DFT results

We ran DFT (r2SCAN) on MgSnZn2Te4 (I-4, No. 82) (with the lattice vectors of CdSnZn2Te4) and found that its ⟨dNN⟩ is 2.741 Å and its mean distance d_avg of the 4 nearest atoms from the Mg site is 2.837 Å.
When Heusler TiCo2Al (+3.6% (001) biaxial strain, out-of-plane dimension fixed) is calculated with DFT (r2SCAN), the ⟨dNN⟩ is 2.572 Å, the shortest Co nearest-neighbour distance is 2.572 Å and the maximum first-shell Co–neighbour separation r_max is 2.572 Å.
We ran DFT (r2SCAN) on HfIrCu (Cmcm, No. 63) (+1.6% (010) biaxial strain, out-of-plane dimension fixed) and found that its ⟨dNN⟩ is 2.649 Å, its shortest Ir nearest-neighbour distance is 2.648 Å and its maximum first-shell Ir–neighbour separation r_max is 3.146 Å.
We ran DFT (r2SCAN) on BaCdIn3 (I-4m2, No. 119) (uniaxial strain ∥ [100]: +2%, transverse dimensions constant) and found that its ⟨dNN⟩ is 3.085 Å, its shortest Ba nearest-neighbour distance is 3.766 Å and its maximum first-shell Ba–neighbour separation r_max is 3.983 Å.
When Ga3AlN3As (P3m1, No. 156) (+2.4% shear, axes [1-100] and [11-20]) is calculated with DFT (r2SCAN), the ⟨dNN⟩ is 2.007 Å, the shortest N nearest-neighbour distance is 1.947 Å and the maximum first-shell N–neighbour separation r_max is 2.020 Å.
We ran DFT (r2SCAN) on In3Al2N2As3 (R3m, No. 160) (with the lattice vectors of In3Al2N2P3) and found that its ⟨dNN⟩ is 2.212 Å and its mean distance d_avg of the 4 nearest atoms from the As site is 2.426 Å.
When Sr2Sn (Fm-3m, No. 225) (with the lattice vectors of Sr2Ge) is calculated with DFT (r2SCAN), the ⟨dNN⟩ is 3.311 Å and the mean distance d_avg of the 8 nearest atoms from the Sn site is 3.311 Å.
We ran DFT (r2SCAN) on CrNi3 (Pm-3m, No. 221) (with the lattice vectors of CrIr3) and found that its ⟨dNN⟩ is 2.691 Å and its mean distance d_avg of the 12 nearest atoms from the Ni site is 2.691 Å.
When ordered CuInS1.5Te0.5 (C2, No. 5) (+2.4% shear, axes [100] and [010]) is calculated with DFT (r2SCAN), the ⟨dNN⟩ is 2.394 Å, the shortest Cu nearest-neighbour distance is 2.309 Å and the maximum first-shell Cu–neighbour separation r_max is 2.599 Å.
We ran DFT-PBEsol on Sr5Mg (P-62m) (on the lattice of Ca5Mg) and found that its ⟨dNN⟩ is 3.651 Å and its mean distance d_avg of the 12 nearest atoms from the Sr site is 3.744 Å.
When CsCuF5 (Immm) is calculated with DFT-PBEsol (remark: doubtful), the ⟨dNN⟩ is 1.994 Å and the mean distance d_avg of the 6 nearest atoms from the Cu site is 1.834 Å.
We ran DFT (r2SCAN) on HfTi2GeO8 (Cmmm, No. 65) (with the lattice vectors of HfSn2GeO8) and found that its ⟨dNN⟩ is 1.986 Å and its mean distance d_avg of the 6 nearest atoms from the Ti site is 2.021 Å.
We ran r2SCAN+D3(BJ) on GaS (R-3m, No. 166) (+1.12% shear, axes [1-100] and [0001]) and found that its ⟨dNN⟩ is 2.328 Å, its shortest S nearest-neighbour distance is 2.328 Å and its maximum first-shell S–neighbour separation r_max is 2.329 Å.
We ran r2SCAN+D3(BJ) on PtSeTe (C2/m, No. 12) (+2.25% shear, axes [010] and [001]) and found that its ⟨dNN⟩ is 2.572 Å, its shortest Pt nearest-neighbour distance is 2.523 Å and its maximum first-shell Pt–neighbour separation r_max is 2.684 Å.
When AlSbO4 (Cmcm, No. 63) (with the lattice vectors of AlAsO4) is calculated with hybrid DFT (HSE06), the ⟨dNN⟩ is 1.837 Å and the mean distance d_avg of the 4 nearest atoms from the Sb site is 1.867 Å.
We ran DFT (r2SCAN) on NbCu (P4/mmm, No. 123) (with the lattice vectors of NbPt) and found that its ⟨dNN⟩ is 2.803 Å and its mean distance d_avg of the 12 nearest atoms from the Cu site is 2.838 Å.
We ran DFT (r2SCAN) on ScGa5N6 (P3m1) (on the lattice of ScAl5N6) and found that its ⟨dNN⟩ is 1.914 Å and its mean distance d_avg of the 4 nearest atoms from the Ga site is 1.915 Å.
We ran DFT (r2SCAN) on CoFeSb (P4/nmm) and found that its ⟨dNN⟩ is 2.560 Å.
When NaCdIrH6 (F-43m, No. 216) (with the lattice vectors of NaMgIrH6) is calculated with DFT (r2SCAN), the ⟨dNN⟩ is 1.823 Å and the mean distance d_avg of the 12 nearest atoms from the Cd site is 2.412 Å.
We ran r2SCAN+D3(BJ) on AuF2 (Cmce, No. 64) (uniaxial strain ∥ [001]: +2%, transverse dimensions constant) and found that its ⟨dNN⟩ is 2.090 Å, its shortest F nearest-neighbour distance is 2.090 Å and its maximum first-shell F–neighbour separation r_max is 2.090 Å.
When PtSn (P2_13, No. 198) (with the lattice vectors of RhSn) is calculated with DFT (r2SCAN), the ⟨dNN⟩ is 2.648 Å and the mean distance d_avg of the 13 nearest atoms from the Pt site is 2.990 Å.
When SrZrP2O8 (C2/m, No. 12) (with the lattice vectors of BaZrP2O8) is calculated with DFT (r2SCAN), the ⟨dNN⟩ is 1.678 Å and the mean distance d_avg of the 6 nearest atoms from the Sr site is 2.767 Å.
We ran r2SCAN+rVV10 on HfZrPtS6 (Cm, No. 8) (with the lattice vectors of HfZrPtSe6) and found that its ⟨dNN⟩ is 2.490 Å and its mean distance d_avg of the 3 nearest atoms from the S site is 2.533 Å.
We ran DFT (r2SCAN) on D03-ordered Fe3Al (+3.6% (111) biaxial strain, out-of-plane dimension fixed) and found that its ⟨dNN⟩ is 2.502 Å, its shortest Fe nearest-neighbour distance is 2.498 Å and its maximum first-shell Fe–neighbour separation r_max is 2.590 Å.
We ran r2SCAN+D3(BJ) on Zn3InAlS6 (R3m, No. 160) (with the lattice vectors of Zn3GaAlS6) and found that its ⟨dNN⟩ is 2.302 Å and its mean distance d_avg of the 4 nearest atoms from the In site is 2.428 Å.
When ordered Ge0.5Si2.5C (Amm2, No. 38) (with the lattice vectors of SnSi5C2) is calculated with DFT (r2SCAN), the ⟨dNN⟩ is 2.084 Å and the mean distance d_avg of the 4 nearest atoms from the Ge site is 2.371 Å.
When MgCd5Se4Te2 (P31m, No. 157) (with the lattice vectors of MgZn5Se4Te2) is calculated with DFT (r2SCAN), the ⟨dNN⟩ is 2.494 Å and the mean distance d_avg of the 4 nearest atoms from the Cd site is 2.573 Å.
When magnetite (Fe3O4) (uniaxial strain ∥ [001]: +3%, transverse dimensions constant) is calculated with DFT (r2SCAN), the ⟨dNN⟩ is 1.980 Å, the shortest Fe nearest-neighbour distance is 1.943 Å and the maximum first-shell Fe–neighbour separation r_max is 2.102 Å.
When LaRh2Si2N (I4/mmm, No. 139) (+4.5% (100) biaxial strain, out-of-plane dimension fixed) is calculated with DFT (r2SCAN), the ⟨dNN⟩ is 2.183 Å, the shortest La nearest-neighbour distance is 2.912 Å and the maximum first-shell La–neighbour separation r_max is 2.912 Å.
We ran DFT (r2SCAN) on Rb2CdGeS4 (I-4) (on the lattice of K2CdGeS4) and found that its ⟨dNN⟩ is 2.511 Å and its average distance from the Rb site to the atoms in its nearest-neighbour shell is 3.381 Å.
When SrPb2Bi (P4/mmm) (+1.6% biaxial strain in the (110) plane, other dimensions held) is calculated with DFT-PBEsol, the ⟨dNN⟩ is 3.460 Å, the shortest Sr nearest-neighbour distance is 3.460 Å and the maximum first-shell Sr–neighbour separation r_max is 3.579 Å.
We ran DFT (r2SCAN) on zinc blende BeSe (+1.5% shear, axes [001] and [110]) and found that its ⟨dNN⟩ is 2.228 Å, its shortest Be nearest-neighbour distance is 2.228 Å and its maximum first-shell Be–neighbour separation r_max is 2.247 Å.